First-principles data

Compound, Space group, Case, Functional, Remark, Result
zircon-type ZrSiO4, -, hydrogen atom occupying an oxygen lattice site, DD-RSH-CAM, this charge state isn't settled, "nearest-neighbour H–Si distance, charge state +1 1.53 Å; distance of the H atom from the lattice site, charge +1 0.25 Å; nearest-neighbour H–Si distance, charge state 0 1.47 Å; distance of the H atom from the lattice site, charge 0 0.50 Å; nearest-neighbour H–Zr distance, charge state -2 1.85 Å; distance of the H atom from the lattice site, charge -2 1.07 Å"
ordered Ge0.25Si0.75, "P-4m2, #115", "hydrogen atom occupying a germanium lattice site, an ordered alloy", DD-RSH-CAM, this charge state isn't settled, "nearest-neighbour H–Si distance, charge state +1 1.47 Å; distance of the H atom from the lattice site, charge +1 1.02 Å"
zircon-type hafnium orthosilicate, -, hydrogen atom occupying an oxygen lattice site, hybrid DFT (HSE06), -, "nearest-neighbour H–Si distance, charge state +1 1.53 Å; distance of the H atom from the lattice site, charge +1 0.23 Å; nearest-neighbour H–Hf distance, charge state -1 1.92 Å; distance of the H atom from the lattice site, charge -1 1.10 Å"
diamond cubic Si, Fd-3m, H on Si's site, hybrid DFT (HSE06), -, "nearest-neighbour H–Si distance, charge state -2 1.50 Å; distance of the H atom from the lattice site, charge -2 1.09 Å"
hexagonal molybdenum disilicide, -, hydrogen at an interstitial site, hybrid DFT (HSE06), -, "nearest-neighbour H–Si distance, charge state +1 1.81 Å"